compound & space group & system & method & remark & result \\
\hline
Tl$_2$PoI$_6$ & Fm-3m, no. 225 & - & r2SCAN+rVV10 & - & calculated Kane energy of the transition across the least direct gap 2.82 eV; calculated height of the onset of absorption above the band gap 0.42 eV \\
Nb$_2$NS$_2$ & P-3m1, no. 164 & - & optB86b-vdW & - & density 5.51 g/cm³; states at Fermi level 0.33 per eV per atom \\
BeZrB$_4$ & Cmmm, no. 65 & - & DFT-LDA & - & reflectance at 58.4 nm by TDDFT 29.2 %; reflectance at 30.4 nm by TDDFT 3.01 %; depth of absorption at 58.4 nm by TDDFT 10.1 nm; depth of absorption at 30.4 nm by TDDFT 12.2 nm \\
GeO$_5$S & C2/c, no. 15 & - & r2SCAN meta-GGA & - & electronic permittivity 3.06 \\
AuSbS$_2$ & P2$_1$, no. 4 & - & r2SCAN+rVV10 & - & net moment 0.00 μB/atom \\
OsLi$_2$Si & P4/nmm, no. 129 & - & r2SCAN meta-GGA & - & volume 13.1 Å³/atom \\
TlInCl2 & Pmma & - & r2SCAN+rVV10 & - & calculated band gap 1.28 eV \\
Zn$_5$Li$_4$Si$_3$ & P-6m2, no. 187 & wavelength: 633, thickness: 10 & DFT (PBEsol) & - & least plasma energy over polarisations 3.69 eV; reflectance at 633 nm 59 %; plasmonic quality −ε1/ε2 at 633 nm 0.00; lightness L* 83; redness a* 1; yellowness b* -7 \\
CuTl$_3$I$_4$ & I-43m, no. 217 & - & r2SCAN meta-GGA & - & net moment 0.00 μB/atom \\
anti-post-perovskite V$_3$PN & - & - & r2SCAN+rVV10 & - & net moment 0.00 μB/atom \\
CaBa$_2$I$_3$Cl$_3$ & P31m, no. 157 & - & HSE06 hybrid DFT & - & calculated least direct gap 4.82 eV \\
W$_2$Tm$_3$O$_3$S$_4$Cl$_3$ & P3, no. 143 & - & HSE06 hybrid DFT & 4f levels left out & calculated band gap 2.28 eV \\
Si$_7$PH$_7$ & P1, no. 1 & - & an optimally tuned hybrid & - & calculated band gap 3.10 eV \\
Al$_2$CO & Pmc2$_1$, no. 26 & - & r2SCAN, averaged at 300 K & - & mean hole mass 0.80 mₑ \\
Al$_2$YGe$_2$ & P-3m1, no. 164 & - & r2SCAN meta-GGA & - & net moment 0.00 μB/atom \\
Fe$_2$LuB$_6$ & Immm, no. 71 & - & a learned potential, quasi-harmonic to first order, on a structure that the potential relaxed and DFT didn't & - & mean linear thermal expansion at 300 K by a learned potential 6.8 10⁻⁶/K; mean linear thermal expansion from 300 to 1000 K by a learned potential 8.8 10⁻⁶/K; mean Grüneisen parameter at 300 K by a learned potential 1.49; thermal pressure coefficient at 300 K by a learned potential 4.64 MPa/K; thermal expansion along a at 300 K by a learned potential 3.6 10⁻⁶/K; thermal expansion along b at 300 K by a learned potential 11.5 10⁻⁶/K \\
AgLaBaBr$_6$ & P-6, no. 174 & - & r2SCAN+rVV10 & - & volume 29.8 Å³/atom \\
cubic perovskite MnTlF$_3$ & - & - & HSE06 hybrid DFT & - & calculated least direct gap 4.44 eV \\
PaBiO$_4$ & I4$_1$/amd, no. 141 & - & r2SCAN, of the electrons alone, at long wavelengths & - & refractive index 2.530; birefringence 0.044 \\
HgZnAsO$_5$H & Pnma, no. 62 & - & DD-r2SCANH with spin-orbit coupling & - & excess of the least direct gap over the band gap by DD-r2SCANH 0.11 eV \\
Al$_2$PbS$_4$ & I4, no. 79 & - & r2SCAN+rVV10 & - & change of the mean refractive index with pressure 40.11 10⁻³ per GPa; largest stress-optic coefficient 31.37 per TPa; largest acousto-optic figure of merit for longitudinal sound 75.4 10⁻¹⁵ s³/kg \\
Sb$_2$PoTe$_2$ & P-3m1, no. 164 & - & rev-vdW-DF2 & - & density 6.85 g/cm³; states at Fermi level 0.00 per eV per atom \\
TlCuMnSe2 & I-4m2 & - & r2SCAN meta-GGA & - & density-of-states mass of the electrons 0.43 mₑ; electron mass in the lightest direction 0.30 mₑ; electron mass in the heaviest direction 0.97 mₑ; electrons' distance to the next band at their edge 0.17 eV; density-of-states mass of the holes 2.43 mₑ; hole mass in the lightest direction 0.68 mₑ \\
SrRuZnH6 & R3m & - & r2SCAN meta-GGA & - & net moment 0.00 μB/atom \\